r²SCAN gives the Ta2Ni3(1 0 0) surface in P4/nmm (film 7.8 angstroms in thickness) a density of states N(E) averaged over approximately E_F ± 0.2 eV of 0.896 states/eV per atom.

LDA gives Mg(Ni) in nickel monosilicide in Pmmn (1-in-16 replacement) a density of states N(E) averaged over approximately E_F ± 0.4 eV of 0.348 states/eV per atom.

r²SCAN predicts that Na(Ag) in Ti2Ag in I4/mmm (1-in-9 replacement) has a lattice parameter along the a axis of 2.914 angstrom, a cell length c of 12.20 angstrom, an average nearest-neighbor distance at the 12-coordinate dopant site of 2.965 angstrom and a relative change in volume per atom of 1.139 %.

PBEsol gives Ba2YO3F in P4/nmm (remark: without LO-TO splitting) a maximum zone-center phonon frequency (no LO-TO splitting) of 566 cm^-1.

HSE03+SOC gives the TaPt2(1 1 0) surface in I4/mmm (film 4.8 angstroms in thickness) (remark: doubtful: it includes the strain energy of another functional's geometry) a surface energy γ of 1.9 J m⁻².

WC gives Cs2AuH5 in I4mm (remark: doubtful: it includes the strain energy of another functional's geometry) a formation enthalpy of -0.2 eV per atom.

HSE06 predicts that the PdNiCu(1 1 0) surface in I4mm (film 9.4 angstroms in thickness) (remark: doubtful: it includes the strain energy of another functional's geometry) has a surface energy γ of 1.0 J m⁻².

bond-order (force field) gives Cd6Te5Se in I222 (remark: doubtful: it relaxed to a cell whose proportions differ from the given one's by over 8%) an isotropic aggregate V_S of 1.597 km s⁻¹ and a Θ_D (elastic) of 174.3 K.

vdW-DF-C09 gives the ZrMnPt2(1 0 0) surface in I-4m2 (film 5.9 angstroms in thickness) a work function φ of 4.1 eV.

HSE06 predicts that the RhCu4Al5(1 1 0) surface in P4/m (film 18.6 angstroms in thickness) has a density of states N(E) averaged over approximately E_F ± 0.2 eV of 0.219 states/eV per atom.

N12 predicts that the La3Ni2Ge2(0 1 0) surface in Immm (film 8.6 angstroms in thickness) has a calculated bandgap of 0.0 eV.

HSE06 predicts that Pb2GeTe2Se in C2/c has a calculated bandgap of 0.7 eV.

r²SCAN+D3(BJ) gives a neutral Sr-on-Ba antisite in Ba4SrCa3 in P4/mmm (32-atom cell, from the pure elements) a formation energy of 0.0 eV.

HLE17 predicts that the (0001) surface of SrAg2S2 in P-3m1 (6.9 Å film) has an ionization potential (IP) of 5.7 eV.

r²SCAN predicts that C(i)^0 in SrPt6Ga4 in P-6m2 (33-atom supercell, referenced to the pure elements) has a formation energy of 3.4 eV.

r²SCAN+D3(BJ) predicts that Lu(Sc) in L21 ScCu2Ga (1-in-8 replacement) has a density of states N(E) averaged over approximately E_F ± 0.4 eV of 0.320 states/eV per atom.

rMS-RPBEl gives As(Se) in yttrium selenide fluoride in P-6m2 (25% As substitution) a calculated widest band gap in the vicinity of the Fermi level of 1.097 eV and a calculated gap between the highest occupied and lowest unoccupied levels of 0.000 eV.

HISS gives TiWNi2Si2 in P2_1/m a density of states N(E) averaged over approximately E_F ± 0.4 eV of 0.366 states/eV per atom.

HISS predicts that AcCuTeO6 in P312 has a total magnetic moment per atom of 0.2 μB per atom.

rVV10 predicts that a sheet of GeS in P63mc (2 layers) has a mean NN distance of 2.452 angstrom, an out-of-plane distance between the outermost atoms of 5.849 angstrom and an average spacing between neighboring layers of 4.494 angstrom.

PBEsol predicts that Zr2NiP2 in P6_3/mmc has a formation enthalpy of -1.4 eV per atom.

PBEsol gives V(Ge)^0 in Ni4AlGe in Pmc2_1 (supercell size: 24 atoms) a density of states N(E) averaged over approximately E_F ± 0.4 eV of 0.706 states/eV per atom.

BLYP predicts that the LaNi2SbN(1 0 0) surface in Cmcm (film 5.6 angstroms in thickness) has a surface energy γ of 1.1 J m⁻².

HSE06 predicts that ordered Hf0.5Zr0.5Ir2 in F-43m has a bulk modulus B_0 of 278 GPa.